Simulation summary

Ag4SiCO6 (Pm, monoclinic) by SCAN => energy of formation -1.2 eV per atom
LiMoPO (Pmma, orthorhombic), -1.2% isotropic strain within the (100) plane by GGA-PBEsol => density of states within about 0.2 eV of the Fermi level 0.627 states/eV per atom, energy relative to the unstrained cell 2.526 meV/atom, mean in-plane stress, positive in tension -2.263 GPa
Nb3Ti2Mo2 (R-3m, rhombohedral), cell parameters taken from Nb3W2Mo2 by HSE06 hybrid DFT => theoretical band gap 0.0 eV
titanium carbide (TiC) (Cmmm, orthorhombic) by HSE06 hybrid DFT => density of states within about 0.2 eV of the Fermi level 0.195 states/eV per atom, mean Fermi velocity 6.220 10⁵ m/s
Rb2Ag2ZrSe4 (C222) by HSE06+BSE => binding energy of the lowest direct exciton 0.440 eV
Pt2Ge3Se5 (R-3m, rhombohedral) by PET-MAD-S 1.6 (machine-learned potential) => energy of formation -0.1 eV per atom
barium iron niobate (Ba2FeNbO6) (P4/mmm, tetragonal), input geometry with Cm symmetry by GGA-PBEsol => volume 13 Å³ per atom
gadolinium oxyfluoride (GdOF) (Cmme, orthorhombic) by PET-OMat-S (machine-learned potential) => volume 13 Å³ per atom
ordered In0.75Ga0.25P0.25As0.75 (Cm, monoclinic), +1% isotropic strain within the (001) plane by r2SCAN meta-GGA => volume 27 Å³ per atom
VW2 (I4/mmm) by SevenNet-0 (machine-learned potential) => volume 15 Å³ per atom
ordered Sr0.8Ca0.2O (I4/m, tetragonal) by GGA-PBEsol => hole mass (harmonic mean over directions) 0.813 m_e, shear modulus (Hill average) 62.54 GPa, Young's modulus (Hill average) 154.4 GPa, elastic constant C11 187.1 GPa, elastic constant C12 54.95 GPa
Pt2BiN3 (P21, monoclinic) by vdW-DF3-opt2 => density of states within about 0.4 eV of the Fermi level 0.290 states/eV per atom
Cu3Au-type ZrIr3 by HSE03 => density of states within about 0.2 eV of the Fermi level 0.483 states/eV per atom, mean Fermi velocity 6.545 10⁵ m/s
ordered MnGe0.5Sn0.5 (P4/mmm, tetragonal), cell parameters taken from Mn2GeAl by PBEsol+SOC => net moment 0.4 μB per atom
CaPtAl4Ge2 (R-3m, rhombohedral) by BEEF-vdW => energy of formation -0.6 eV per atom
TaIr3Al2 (P63/mmc) by PET-OMAD-S (machine-learned potential) => shear modulus (Hill average) 104.7 GPa, Young's modulus (Hill average) 274.1 GPa, elastic constant C11 408.0 GPa, elastic constant C12 186.9 GPa, elastic constant C13 155.1 GPa, elastic constant C33 357.0 GPa